Within a mean-field microkinetic model on RPBE//rev-vdW-DF2 (worse than guessing on published processes), thermal ALD of ruthenium on a Ru(0001) surface from Ru(hfac)2(CO)2 (hfac = hexafluoroacetylacetonate) followed by HCHO (doses: 10 Pa for 2 s then 100 Pa for 10 s, with 5 s purges, hfac: hexafluoroacetylacetonate) (remark: this model missed its lab check; the model has no sink for the precursor's carbon, so any that stays limits growth; no growth of Ru; that may be false, as this functional puts deposition too far uphill) is found to have a net growth per cycle (GPC) of Ru at 200 °C of 0.00 atoms/nm².